Calculated properties

wurtzite cadmium selenide (10-10) (7.6 Å thick layer) was studied in HSE06@PBE, where its calculated E_gap equals 2.05 eV. Experiment gives bulk CdSe (P63mc) a band gap of 1.74 eV (300 K).
Within DFT (LDA), W2Ti2S5Te3 (space group Cm) is found to have a calculated E_gap of 0.00 eV.
Within PBE0@PBE, Ga2Al3P3As2 (space group Imm2) is found to have a calculated E_gap of 2.80 eV.
Within HSE03, SRO (space group Pnma) is found to have a calculated E_gap of 0.00 eV. In the lab, SrRuO3 (Pnma) shows a band gap of 0 eV (a metal, no gap).
Within DFT-PBEsol, the (11-20) surface of Mg2AsCl (space group R3m) (10.9 Å film) is found to have a calculated E_gap of 0.73 eV.
Within DFT (LDA), PtS2 (space group Pa-3) is found to have a calculated E_gap of 0.00 eV. As measured, PtS2 (P-3m1) has a band gap of 0.95 eV (layer-type structure).
Within rVV10, VMo3Te4S4 (space group Pm) is found to have a calculated E_gap of 0.00 eV.
The (010) surface of GeSe2 (space group Fdd2) (21.6 Å film) was studied in DFT-PBEsol, where its calculated E_gap equals 1.38 eV. Measurements on bulk GeSe2 (amorphous) find an optical gap of 2.2 eV (optical absorption).
In3NPAs (010) (space group Cm) (6.1 Å thick layer) was studied in DFT-PBE, where its calculated E_gap equals 0.70 eV.
Within HSE03, beta-Sn3N4 (space group P63/m) is found to have a calculated E_gap of 0.95 eV. In experiments on Sn3N4 (γ, spinel, Fd-3m), the band gap is 1.55 eV.
Within vdW-DF-C09, hcp iridium (0001) (20.0 Å thick layer) is found to have a calculated E_gap of 0.00 eV. Experimentally, bulk Ir (fcc, Fm-3m) has a band gap of 0 eV (a metal, no gap).
Within DFT-PBEsol, Co2PdNi (110) (space group Pmmm) (8.3 Å thick layer) is found to have a calculated E_gap of 0.00 eV.